DFT results

## amorphous Ga-Zn oxide (Ga:Zn = 1:1), O atom (neighbours Ga at 1.82 Å (which has 4 O), Ga at 1.84 Å (4 O), Zn at 2.01 Å (4 O); 2.84 Å from the defect) at an O vacancy holding one H (charge +1; as H on metal; the missing O was bonded to 2 Ga and 1 Zn; nearest metals Ga at 1.8 Å, Zn at 2.0 Å, Ga at 2.8 Å, Ga at 3.5 Å and Ga at 3.6 Å)
r2SCAN results
remark: not checked against measurements; a learned potential made the glass; without the cell's charged background, about 0.2 eV higher per unit of positive charge; with the core hole its sign may differ
ΔE_B(O 1s, initial state) with respect to the pristine-film O average: 0.18 eV
O 1s binding energy shift in the initial-state approximation, relative to the same atom without the defect: 0.44 eV

## amorphous In-Ga oxide (In:Ga = 1:2), O atom (bonded to 2 In and 2 Ga; 2.43 Å from the defect) at an O vacancy holding one H (charge +1; as H on metal; the missing O was bonded to 3 In and 1 Ga; nearest metals Ga at 1.9 Å, In at 2.1 Å, In at 2.3 Å, In at 2.7 Å and In at 3.6 Å)
r2SCAN results
remark: not checked against measurements; a learned potential made the glass; without the cell's charged background, about 0.2 eV higher per unit of positive charge; with the core hole its sign may differ
ΔE_B(O 1s, initial state) with respect to the pristine-film O average: 0.64 eV
O 1s binding energy shift in the initial-state approximation, relative to the same atom without the defect: 0.27 eV

## amorphous 1:3:2 indium-gallium-zinc oxide, O atom (bonded to 1 In, 1 Ga and 1 Zn; 2.93 Å from the defect) at an O vacancy holding one H (charge +1; as H on metal; the missing O was bonded to 2 In, 1 Ga and 1 Zn; nearest metals In at 2.0 Å, Zn at 2.1 Å, In at 2.4 Å, Ga at 3.0 Å and Ga at 3.3 Å)
r2SCAN results
remark: not checked against measurements; a learned potential made the glass; without the cell's charged background, about 0.2 eV higher per unit of positive charge; with the core hole its sign may differ
ΔE_B(O 1s, initial state) with respect to the pristine-film O average: -0.09 eV
O 1s binding energy shift in the initial-state approximation, relative to the same atom without the defect: 0.26 eV

## amorphous 2:1:3 indium-gallium-zinc oxide, O atom (bonded to 1 In, 1 Ga and 2 Zn; 3.71 Å from the defect) at interstitial H (charge +1; as a hydroxyl; nearest metals Zn at 2.4 Å, Zn at 2.5 Å, In at 2.5 Å, Ga at 2.7 Å and In at 2.7 Å)
r2SCAN results
remark: not checked against measurements; a learned potential made the glass; includes a lasting rearrangement of the glass; without the cell's charged background, about 0.2 eV higher per unit of positive charge; with the core hole its sign may differ
ΔE_B(O 1s, initial state) with respect to the pristine-film O average: 0.23 eV
O 1s binding energy shift in the initial-state approximation, relative to the same atom without the defect: 0.01 eV

## amorphous 4:1:1 indium-gallium-zinc oxide, O atom (bonded to 1 In, 1 Ga and 1 Zn; 3.60 Å from the defect) at interstitial H (charge +1; as a hydroxyl; nearest metals Zn at 2.4 Å, Ga at 2.5 Å, In at 2.6 Å, In at 2.8 Å and In at 2.9 Å)
r2SCAN results
remark: not checked against measurements; a learned potential made the glass; without the cell's charged background, about 0.2 eV higher per unit of positive charge; with the core hole its sign may differ
ΔE_B(O 1s, initial state) with respect to the pristine-film O average: -0.06 eV
O 1s binding energy shift in the initial-state approximation, relative to the same atom without the defect: 0.07 eV

## amorphous 3:1:1 indium-gallium-zinc oxide, O atom (bonded to 3 In; 3.19 Å from the defect) at interstitial H (charge -1; as H on metal; nearest metals Zn at 1.6 Å, In at 1.9 Å, In at 3.0 Å, In at 3.4 Å and In at 3.5 Å)
r2SCAN results
remark: not checked against measurements; a learned potential made the glass; usually not the lowest form at this charge; without the cell's charged background, about 0.2 eV higher per unit of positive charge; with the core hole its sign may differ
ΔE_B(O 1s, initial state) with respect to the pristine-film O average: -0.03 eV
O 1s binding energy shift in the initial-state approximation, relative to the same atom without the defect: -0.10 eV

## a-InGaO (In:Ga = 1:5), O atom (bonded to 3 Ga; 3.97 Å from the defect) at an O vacancy holding two H (charge +2; as one H on metal and a hydroxyl; the missing O was bonded to 3 Ga; nearest metals Ga at 1.9 Å, Ga at 1.9 Å, Ga at 3.1 Å, Ga at 3.8 Å and Ga at 3.9 Å)
r2SCAN results
remark: not checked against measurements; a learned potential made the glass; without the cell's charged background, about 0.2 eV higher per unit of positive charge; with the core hole its sign may differ
ΔE_B(O 1s, initial state) with respect to the pristine-film O average: 0.88 eV
O 1s binding energy shift in the initial-state approximation, relative to the same atom without the defect: 0.12 eV

## amorphous In-Ga oxide (In:Ga = 1:1), O atom (bonded to 2 In and 2 Ga; 2.81 Å from the defect) at interstitial H (charge -1; as H on metal; nearest metals Ga at 1.5 Å, Ga at 1.7 Å, Ga at 2.9 Å, In at 3.0 Å and In at 3.3 Å)
r2SCAN results
remark: not checked against measurements; a learned potential made the glass; usually not the lowest form at this charge; without the cell's charged background, about 0.2 eV higher per unit of positive charge; with the core hole its sign may differ
ΔE_B(O 1s, initial state) with respect to the pristine-film O average: 0.12 eV
O 1s binding energy shift in the initial-state approximation, relative to the same atom without the defect: -0.17 eV

## amorphous 1:2:1 indium-gallium-zinc oxide, O atom (bonded to 1 In and 2 Ga; to 1 In, 2 Ga and 1 Zn without the defect; 2.66 Å from the defect) at an O vacancy holding one H (charge +1; as H on metal; the missing O was bonded to 2 In, 1 Ga and 1 Zn; nearest metals Zn at 2.0 Å, In at 2.2 Å, In at 2.3 Å, Ga at 2.5 Å and In at 3.3 Å)
r2SCAN results
remark: not checked against measurements; a learned potential made the glass; without the cell's charged background, about 0.2 eV higher per unit of positive charge; with the core hole its sign may differ
ΔE_B(O 1s, initial state) with respect to the pristine-film O average: 0.81 eV
O 1s binding energy shift in the initial-state approximation, relative to the same atom without the defect: 0.20 eV

## a-InZnO (In:Zn = 2:1), O atom (bonded to 2 In and 1 Zn; 2.90 Å from the defect) at interstitial H (charge -1; as H on metal; nearest metals In at 1.7 Å, Zn at 1.8 Å, In at 2.1 Å, In at 3.3 Å and In at 3.4 Å)
r2SCAN results
remark: not checked against measurements; a learned potential made the glass; usually not the lowest form at this charge; without the cell's charged background, about 0.2 eV higher per unit of positive charge; with the core hole its sign may differ
ΔE_B(O 1s, initial state) with respect to the pristine-film O average: 0.18 eV
O 1s binding energy shift in the initial-state approximation, relative to the same atom without the defect: 0.11 eV

## amorphous 1:1:4 indium-gallium-zinc oxide, O atom (bonded to 2 Ga and 1 Zn; 3.00 Å from the defect) at interstitial H (charge -1; as a hydroxyl; nearest metals Zn at 2.3 Å, Zn at 2.5 Å, Zn at 2.5 Å, Zn at 2.6 Å and Zn at 2.9 Å)
r2SCAN results
remark: not checked against measurements; a learned potential made the glass; metals trap two of the electrons, and in HSE06 such forms are almost never as stable as charge +1; includes a lasting rearrangement of the glass; without the cell's charged background, about 0.2 eV higher per unit of positive charge; with the core hole its sign may differ
ΔE_B(O 1s, initial state) with respect to the pristine-film O average: 0.15 eV
O 1s binding energy shift in the initial-state approximation, relative to the same atom without the defect: -0.23 eV

## amorphous 2:1:2 indium-gallium-zinc oxide, O atom (bonded to 3 In; 3.00 Å from the defect) at an O vacancy holding one H (charge +1; as H on metal; the missing O was bonded to 2 In and 1 Ga; nearest metals In at 2.0 Å, Ga at 2.0 Å, In at 2.1 Å, Ga at 3.2 Å and Zn at 3.6 Å)
r2SCAN results
remark: not checked against measurements; a learned potential made the glass; includes a lasting rearrangement of the glass; without the cell's charged background, about 0.2 eV higher per unit of positive charge; with the core hole its sign may differ
ΔE_B(O 1s, initial state) with respect to the pristine-film O average: -0.31 eV
O 1s binding energy shift in the initial-state approximation, relative to the same atom without the defect: 0.02 eV

## amorphous 3:2:1 indium-gallium-zinc oxide, O atom (bonded to 3 In and 1 Zn; 2.62 Å from the defect) at interstitial H (charge +1; as a hydroxyl; nearest metals Ga at 2.2 Å, Ga at 2.4 Å, Zn at 2.5 Å, In at 3.0 Å and In at 3.0 Å)
r2SCAN results
remark: not checked against measurements; a learned potential made the glass; without the cell's charged background, about 0.2 eV higher per unit of positive charge; with the core hole its sign may differ
ΔE_B(O 1s, initial state) with respect to the pristine-film O average: 0.23 eV
O 1s binding energy shift in the initial-state approximation, relative to the same atom without the defect: -0.10 eV

## a-InZnO (In:Zn = 1:3), O atom (bonded to 1 In and 3 Zn; 3.15 Å from the defect) at an O vacancy holding one H (charge +1; as H on metal; the missing O was bonded to 4 Zn; nearest metals Zn at 1.9 Å, Zn at 2.0 Å, Zn at 2.0 Å, Zn at 3.0 Å and Zn at 3.5 Å)
r2SCAN results
remark: not checked against measurements; a learned potential made the glass; without the cell's charged background, about 0.2 eV higher per unit of positive charge; with the core hole its sign may differ
ΔE_B(O 1s, initial state) with respect to the pristine-film O average: -0.48 eV
O 1s binding energy shift in the initial-state approximation, relative to the same atom without the defect: -0.04 eV

## amorphous 10:1:1 indium-gallium-zinc oxide, O atom (bonded to 3 In; 3.39 Å from the defect) at an O vacancy holding one H (charge -1; as H on metal; the missing O was bonded to 4 In; nearest metals In at 2.0 Å, In at 2.0 Å, In at 2.5 Å, In at 2.5 Å and Zn at 3.4 Å)
r2SCAN results
remark: not checked against measurements; a learned potential made the glass; it may ionize in a larger cell; metals trap two of the electrons, and in HSE06 such forms are almost never as stable as charge +1; without the cell's charged background, about 0.2 eV higher per unit of positive charge; with the core hole its sign may differ
ΔE_B(O 1s, initial state) with respect to the pristine-film O average: -0.31 eV
O 1s binding energy shift in the initial-state approximation, relative to the same atom without the defect: 0.03 eV

## amorphous 3:1:2 indium-gallium-zinc oxide, O atom (bonded to 3 In and 1 Ga; 3.79 Å from the defect) at two interstitial H from a split H2 (charge 0; as one H on metal and a hydroxyl; the metals nearest to either H are Zn at 1.6 Å, Zn at 1.9 Å, Ga at 2.3 Å, Zn at 2.5 Å and In at 2.7 Å)
r2SCAN results
remark: not checked against measurements; a learned potential made the glass; includes a lasting rearrangement of the glass; with the core hole its sign may differ
ΔE_B(O 1s, initial state) with respect to the pristine-film O average: 0.90 eV
O 1s binding energy shift in the initial-state approximation, relative to the same atom without the defect: 0.20 eV

## amorphous InGaZnO4 (a-InGaZnO4), O atom (bonded to 1 In, 2 Ga and 1 Zn; 3.19 Å from the defect) at an O vacancy with one H 2.6 Å away (charge -1; as H on metal; the missing O was bonded to 1 In, 1 Ga and 1 Zn; the metals nearest to the vacant site are In at 1.5 Å, Ga at 1.6 Å, Ga at 2.6 Å, Ga at 3.5 Å and Ga at 3.6 Å)
r2SCAN results
remark: not checked against measurements; a learned potential made the glass; the structure isn't a minimum in HSE06; metals trap two of the electrons, and in HSE06 such forms are almost never as stable as charge +1; without the cell's charged background, about 0.2 eV higher per unit of positive charge; with the core hole its sign may differ
ΔE_B(O 1s, initial state) with respect to the pristine-film O average: -0.37 eV
O 1s binding energy shift in the initial-state approximation, relative to the same atom without the defect: -0.32 eV

## amorphous In-Ga-Zn oxide (In:Ga:Zn = 2:3:1), O atom (bonded to 3 Ga; 2.52 Å from the defect) at interstitial H (charge -1; as H on metal; nearest metals In at 1.8 Å, Ga at 1.9 Å, In at 2.5 Å, Zn at 2.6 Å and In at 3.2 Å)
r2SCAN results
remark: not checked against measurements; a learned potential made the glass; usually not the lowest form at this charge; without the cell's charged background, about 0.2 eV higher per unit of positive charge; with the core hole its sign may differ
ΔE_B(O 1s, initial state) with respect to the pristine-film O average: 0.05 eV
O 1s binding energy shift in the initial-state approximation, relative to the same atom without the defect: -0.10 eV

## a-GaZnO (Ga:Zn = 5:1), O atom (bonded to 2 Ga and 1 Zn; 3.69 Å from the defect) at interstitial H (charge +1; as a hydroxyl; nearest metals Ga at 2.3 Å, Ga at 2.4 Å, Ga at 2.6 Å, Zn at 2.6 Å and Ga at 3.1 Å)
r2SCAN results
remark: not checked against measurements; a learned potential made the glass; without the cell's charged background, about 0.2 eV higher per unit of positive charge; with the core hole its sign may differ
ΔE_B(O 1s, initial state) with respect to the pristine-film O average: -0.05 eV
O 1s binding energy shift in the initial-state approximation, relative to the same atom without the defect: 0.04 eV

## a-InZnO (In:Zn = 1:2), O atom (bonded to 2 In and 1 Zn; to 2 In and 2 Zn without the defect; 2.84 Å from the defect) at an O vacancy holding one H (charge -1; as H on metal; the missing O was bonded to 3 Zn; nearest metals Zn at 1.7 Å, Zn at 1.7 Å, Zn at 2.8 Å, Zn at 3.1 Å and In at 3.1 Å)
r2SCAN results
remark: not checked against measurements; a learned potential made the glass; it may ionize in a larger cell; metals trap two of the electrons, and in HSE06 such forms are almost never as stable as charge +1; includes a lasting rearrangement of the glass; without the cell's charged background, about 0.2 eV higher per unit of positive charge; with the core hole its sign may differ
ΔE_B(O 1s, initial state) with respect to the pristine-film O average: -0.48 eV
O 1s binding energy shift in the initial-state approximation, relative to the same atom without the defect: -0.55 eV

## amorphous 5:1:6 indium-gallium-zinc oxide, O atom (bonded to 2 In and 2 Zn; 3.37 Å from the defect) at an O vacancy holding two H (charge 0; as one H on metal and a hydroxyl; the missing O was bonded to 2 In and 1 Ga; nearest metals Ga at 1.9 Å, In at 2.3 Å, In at 2.5 Å, Zn at 3.2 Å and Zn at 3.8 Å)
r2SCAN results
remark: not checked against measurements; a learned potential made the glass; it may ionize in a larger cell; with the core hole its sign may differ
ΔE_B(O 1s, initial state) with respect to the pristine-film O average: 0.30 eV
O 1s binding energy shift in the initial-state approximation, relative to the same atom without the defect: 0.03 eV

## a-InZnO (In:Zn = 1:1), O atom (bonded to 1 In and 3 Zn; 1.68 Å from the defect) at interstitial H (charge +1; as a hydroxyl; nearest metals Zn at 2.3 Å, Zn at 2.3 Å, Zn at 2.6 Å, In at 2.6 Å and In at 2.8 Å)
r2SCAN results
remark: not checked against measurements; a learned potential made the glass; without the cell's charged background, about 0.2 eV higher per unit of positive charge; with the core hole its sign may differ
ΔE_B(O 1s, initial state) with respect to the pristine-film O average: 0.37 eV
O 1s binding energy shift in the initial-state approximation, relative to the same atom without the defect: 0.24 eV

## amorphous 5:1:3 indium-gallium-zinc oxide, O atom (of a hydroxyl; neighbours Ga at 1.91 Å (which has 5 O), Zn at 2.00 Å (4 O), Zn at 2.10 Å (5 O); H at 1.102 Å; 1.1 Å from the defect) at interstitial H (charge -1; as a hydroxyl; nearest metals Ga at 2.3 Å, Zn at 2.4 Å, In at 2.7 Å, Zn at 2.8 Å and In at 2.9 Å)
r2SCAN results
remark: not checked against measurements; a learned potential made the glass; it may ionize in a larger cell; metals trap two of the electrons, and in HSE06 such forms are almost never as stable as charge +1; includes a lasting rearrangement of the glass; without the cell's charged background, about 0.2 eV higher per unit of positive charge; with the core hole its sign may differ
ΔE_B(O 1s, initial state) with respect to the pristine-film O average: 0.30 eV
O 1s binding energy shift in the initial-state approximation, relative to the same atom without the defect: 0.50 eV

## amorphous Ga2O3 (a-Ga2O3), O atom (bonded to 3 Ga; 2.59 Å from the defect) at interstitial H (charge +1; as a hydroxyl; nearest metals Ga at 2.4 Å, Ga at 2.5 Å, Ga at 2.5 Å, Ga at 2.6 Å and Ga at 3.0 Å)
r2SCAN results
remark: not checked against measurements; a learned potential made the glass; without the cell's charged background, about 0.2 eV higher per unit of positive charge; with the core hole its sign may differ
ΔE_B(O 1s, initial state) with respect to the pristine-film O average: 0.14 eV
O 1s binding energy shift in the initial-state approximation, relative to the same atom without the defect: 0.01 eV

## amorphous 4:2:3 indium-gallium-zinc oxide, O atom (bonded to 2 In, 1 Ga and 1 Zn; 2.90 Å from the defect) at an O vacancy holding one H (charge -1; as H on metal; the missing O was bonded to 1 In, 1 Ga and 2 Zn; nearest metals Ga at 1.7 Å, Zn at 1.9 Å, Zn at 1.9 Å, In at 2.6 Å and Ga at 3.2 Å)
r2SCAN results
remark: not checked against measurements; a learned potential made the glass; metals trap two of the electrons, and in HSE06 such forms are almost never as stable as charge +1; without the cell's charged background, about 0.2 eV higher per unit of positive charge; with the core hole its sign may differ
ΔE_B(O 1s, initial state) with respect to the pristine-film O average: 0.40 eV
O 1s binding energy shift in the initial-state approximation, relative to the same atom without the defect: -0.25 eV

## amorphous 1:4:1 indium-gallium-zinc oxide, O atom (bonded to 1 In, 1 Ga and 1 Zn; 2.84 Å from the defect) at an O vacancy (charge +2; the missing O was bonded to 2 Ga and 1 Zn; nearest metals Ga at 2.2 Å, Zn at 2.5 Å, Ga at 2.9 Å, Ga at 3.0 Å and Ga at 3.2 Å)
r2SCAN results
remark: not checked against measurements; a learned potential made the glass; includes a lasting rearrangement of the glass; without the cell's charged background, about 0.2 eV higher per unit of positive charge; with the core hole its sign may differ
ΔE_B(O 1s, initial state) with respect to the pristine-film O average: -0.16 eV
O 1s binding energy shift in the initial-state approximation, relative to the same atom without the defect: -0.07 eV

## a-InGaO (In:Ga = 2:1), O atom (bonded to 3 In and 1 Ga; 2.78 Å from the defect) at an O vacancy (charge 0; the missing O was bonded to 1 In and 2 Ga; nearest metals Ga at 1.5 Å, In at 2.1 Å, Ga at 2.1 Å, In at 3.0 Å and In at 3.5 Å)
r2SCAN results
remark: not checked against measurements; a learned potential made the glass; with the core hole its sign may differ
ΔE_B(O 1s, initial state) with respect to the pristine-film O average: 0.07 eV
O 1s binding energy shift in the initial-state approximation, relative to the same atom without the defect: 0.00 eV

## amorphous In-Zn oxide (In:Zn = 1:5), O atom (bonded to 4 Zn; 3.18 Å from the defect) at an O vacancy with one H 2.7 Å away (charge -1; as H on metal; the missing O was bonded to 4 Zn; the metals nearest to the vacant site are Zn at 1.6 Å, Zn at 1.7 Å, Zn at 1.7 Å, Zn at 2.8 Å and Zn at 3.1 Å)
r2SCAN results
remark: not checked against measurements; a learned potential made the glass; metals trap two of the electrons, and in HSE06 such forms are almost never as stable as charge +1; without the cell's charged background, about 0.2 eV higher per unit of positive charge; with the core hole its sign may differ
ΔE_B(O 1s, initial state) with respect to the pristine-film O average: 0.24 eV
O 1s binding energy shift in the initial-state approximation, relative to the same atom without the defect: -0.05 eV

## a-GaZnO (Ga:Zn = 1:5), O atom (bonded to 1 Ga and 2 Zn; 3.30 Å from the defect) at an O vacancy (charge 0; the missing O was bonded to 4 Zn; nearest metals Zn at 1.3 Å, Zn at 1.7 Å, Zn at 1.8 Å, Zn at 2.9 Å and Zn at 3.5 Å)
r2SCAN results
remark: not checked against measurements; a learned potential made the glass; with the core hole its sign may differ
ΔE_B(O 1s, initial state) with respect to the pristine-film O average: -0.21 eV
O 1s binding energy shift in the initial-state approximation, relative to the same atom without the defect: 0.01 eV

## a-InGaO (In:Ga = 3:1), O atom (neighbours In at 2.08 Å (which has 5 O), In at 2.12 Å (5 O), In at 2.12 Å (5 O); 2.68 Å from the defect) at an O vacancy (charge +2; the missing O was bonded to 3 In; nearest metals In at 2.4 Å, In at 2.6 Å, In at 2.8 Å, In at 2.8 Å and Ga at 2.9 Å)
r2SCAN results
remark: not checked against measurements; a learned potential made the glass; without the cell's charged background, about 0.2 eV higher per unit of positive charge; with the core hole its sign may differ
ΔE_B(O 1s, initial state) with respect to the pristine-film O average: 0.18 eV
O 1s binding energy shift in the initial-state approximation, relative to the same atom without the defect: 0.47 eV

## amorphous In-Ga-Zn oxide (In:Ga:Zn = 1:1:2), O atom (bonded to 2 Ga and 1 Zn; to 2 Ga without the defect; 3.07 Å from the defect) at an O vacancy (charge +2; the missing O was bonded to 1 In and 2 Zn; nearest metals Zn at 2.0 Å, Zn at 2.4 Å, In at 2.7 Å, Ga at 3.1 Å and Ga at 3.5 Å)
r2SCAN results
remark: not checked against measurements; a learned potential made the glass; without the cell's charged background, about 0.2 eV higher per unit of positive charge; with the core hole its sign may differ
ΔE_B(O 1s, initial state) with respect to the pristine-film O average: 0.12 eV
O 1s binding energy shift in the initial-state approximation, relative to the same atom without the defect: 0.56 eV

## amorphous 2:1:1 indium-gallium-zinc oxide, O atom (bonded to 1 In, 1 Ga and 1 Zn; 3.88 Å from the defect) at an O vacancy (charge +2; the missing O was bonded to 1 In, 2 Ga and 1 Zn; nearest metals In at 1.9 Å, Ga at 2.2 Å, Zn at 2.2 Å, Ga at 2.3 Å and Zn at 2.9 Å)
r2SCAN results
remark: not checked against measurements; a learned potential made the glass; without the cell's charged background, about 0.2 eV higher per unit of positive charge; with the core hole its sign may differ
ΔE_B(O 1s, initial state) with respect to the pristine-film O average: 0.17 eV
O 1s binding energy shift in the initial-state approximation, relative to the same atom without the defect: 0.23 eV